First-principles data

compound, symmetry, system, theory, remark, result
"one Hf atom on free-standing nanoporous graphene with a F-terminated one-ring pore (6 C atoms removed, 6 rim atoms each bonded to one F)", -, where the adatom comes to rest, r²SCAN+rVV10, -, Q_B(Hf) 1.12 e; site-projected moment of Hf (Hirshfeld scheme) 1.72 μ_B; total spin moment M_tot 2 μ_B; distance of closest approach between Hf and C atoms 2.09 Å; distance of closest approach between Hf and F atoms 2.30 Å
zinc-blende InP, F4̄3m, "(S_P–O_P) defect complex, net charge +1, electron spin 1/2, roughly Cs local symmetry", HSE06 hybrid DFT, this charge is never the stable one, total spin-up minus spin-down population of the In atoms 0.48 electrons; total spin-up minus spin-down population of the O atoms 0.10 electrons; total spin-up minus spin-down population of the P atoms 0.39 electrons; total spin-up minus spin-down population of the S atoms 0.03 electrons
rocksalt AlN co-doped with 4.17% Zn on the cation sublattice and 4.17% O on the anion sublattice, -, "stress-free, Al₄₆Zn₂N₄₆O₂ SQS supercell, one configuration", DFT (PBEsol), not checked against measurements, lattice constant a 4.057 Å
vapor-phase ligand metathesis of Si(OCH₃)₄ with Zn(C₂H₅)₂ giving Si(CH₂CH₃)(OCH₃)₃ and Zn(C₂H₅)(CH₃O), -, -, CCSD(T)//ωB97X-D3(BJ), not checked against measurements, ΔH_r(T = 298 K) 52.0 kJ/mol
InSb (F-43m) with Se on 6.25% of the Sb sites (9.0×10²⁰ cm⁻³), -, "periodic array of neutral dopants, at the undoped r2SCAN+rVV10 lattice, no spin-orbit coupling", r2SCAN meta-GGA, not checked against measurements; the doped cell's gap is inverted, "ΔE_VBM (doped minus undoped, host cores aligned) -0.129 eV; spectral weight retained by the valence band edge 94 %; Se contribution to the valence band maximum 2.1 %; ΔE_CBM (doped minus undoped, host cores aligned) -0.285 eV; unfolded spectral weight of the conduction band minimum 92 %; selenium character of the conduction band edge 2.5 %"
bilayer of α-In2Se3-type In2S3 (fourfold side up) on α-In2Se3-type In2S3 (fourfold side down) midway between AbBcA BaCcB and AbBcA CbAaC stacking, -, "ε_biaxial = +2%, registry given bottom first, anions in caps", HSE06-D3(BJ) on r²SCAN+rVV10 geometries, "not checked against measurements; sensitive to the layer spacing, which this method didn't relax", stacking energy ΔE_stack relative to the AbBcA BaCcB registry 35.95 meV per unit cell
clean α-Al₂O₃(0001), -, "surface Al atom (bonded to 3 O, and to N of the adsorbate; 0.4 Å above the adsorbate-free surface's top heavy atom; one of 3 alike) beside intact adsorbed Al(NMe2)3, at a coverage of 0.73/nm²", r²SCAN ΔSCF on r²SCAN+rVV10 geometries, "its lab check passed, but had no case like this; partly dissociated, with a bond stretched by over 18%", binding energy offset of the aluminum 2p3/2 photoemission peak from the substrate's own peak -0.34 eV; Al 2p3/2 initial-state shift vs. the substrate line -0.53 eV; screening component of the substrate-referenced aluminum 2p3/2 binding-energy shift 0.19 eV
ordered Hf₀.₅Zr₀.₅O₂, Pc, "(N_O–F_O) defect complex, polar orthorhombic phase, Hf and Zr in alternate (001) planes, charge -1, spin 1/2, on the O site with 1 Hf and 2 Zr at a mean 2.11 Å and the O site with 2 Hf and 2 Zr at a mean 2.19 Å, about C1 symmetry, nucleus: F with 2 Zr at 2.17 to 2.33 Å and 1 Hf at 2.25 Å, part of the defect, 2.17 Å from the atom with the most spin", HSE06 hybrid DFT, in a test radical the isotropic part was over 25% off the all-electron value, ¹⁹F isotropic hyperfine interaction A_iso -3.74 MHz; axial component b of the fluorine-19 hyperfine interaction (A∥ = a_iso + 2b) 8.83 MHz
Ru at the Σ9 (111)/(-1-15)[1-10] asymmetric tilt grain boundary in fcc Cu, -, "substituting for Cu, 3.01 solute atoms per nm²", PBEsol + Landauer transport, the same calculation in r2SCAN missed its lab check on pure metals' clean boundaries; a lower structure may exist; may not be converged, solute contribution to the specific grain boundary resistance 0.194 fΩ m²; specific resistance 0.338 fΩ m²; mean electron reflectance with the (111) grain as the incident side 26.9 %; mean electron reflectance with the (1̄1̄5) grain as the incident side 28.1 %; Landauer–Büttiker conductance per unit area 0.8139 ×10¹⁵ S/m²
amorphous In-Zn oxide (In:Zn = 1:2), -, "O atom (of a hydroxyl; neighbours Zn at 2.03 Å (which has 5 O), Zn at 2.05 Å (4 O), In at 2.26 Å (6 O); H at 0.969 Å; 0.97 Å from the defect) at interstitial H (charge +1; as a hydroxyl; nearest metals Zn at 2.4 Å, Zn at 2.4 Å, Zn at 2.5 Å, Zn at 2.6 Å and In at 2.8 Å)", r²SCAN with a full core hole, such values missed their lab check; a learned potential made the glass, change in oxygen K-edge X-ray absorption onset energy from that of the same atom without the defect 1.33 eV; shift in the center of gravity of the O K-edge absorption relative to the same atom without the defect 0.82 eV
amorphous InGaZnO₄ with an amorphous Al₂O₃ overlayer, -, added O atom (bonded to 1 O at 1.49 Å and 2 Al at 1.87 to 1.98 Å; 2.3 Å into the amorphous Al2O3 from the interface) at interstitial O (charge 0; 2.3 Å into the amorphous Al2O3 from the interface) in a stack, HSE06 hybrid DFT, one small model of the interface; includes a wider rearrangement of the stack; atoms move off their sites, IAO partial charge on O in the ground state -0.45 e
free sheet of graphene, -, "one impact of a neutral 15 eV Ar atom, incident along the normal, aimed at a point 0.1 Å from the highest C atom, on a line that passes 0.10 Å from C at the top and 1.36 Å from C at the top, slab at 0 K, depths below the host's highest atom, negative above it", r²SCAN molecular dynamics, "one trajectory, not a mean", slab kinetic energy at 1.3 fs 0.00 eV; slab kinetic energy at 8.9 fs 0.00 eV; slab kinetic energy at 16.8 fs 0.10 eV; slab kinetic energy at 28.6 fs 3.34 eV; slab kinetic energy at 70.2 fs 7.77 eV; slab kinetic energy at 98.8 fs 7.42 eV